Calculated properties

| Compound | Case | Functional | Remark | Binding energy Eb of the germanium 3d5/2 level with respect to the vacuum level of the surface without adsorbates (calibrated to one measured line) [eV] | EB(Ge 3d5/2) − EB(substrate Ge 3d5/2) [eV] | Initial-state component of the Ge 3d5/2 binding energy shift with respect to the substrate line [eV] | Final-state (screening) contribution to the Ge 3d5/2 binding energy shift from the substrate line [eV] |
|---|---|---|---|---|---|---|---|
| H-covered Ge(100)-p(2×1) with all dimers doubly occupied (one H per dimer Ge) | surface Ge atom (bonded to H and 2 Ge, and to Ga of the adsorbate; 0.2 Å above the adsorbate-free surface's top heavy atom) beside reacted GaMe3 (split into C2H6Ga (on Ge) and CH3 (on Ge)), adsorbate coverage of 0.78 per nm² | r²SCAN ΔSCF on r²SCAN+rVV10 geometries | its lab check passed, but had no case like this; a 3p hole stands in for the 3d one; other products may be lower | 33.62 | -0.03 | -0.31 | 0.28 |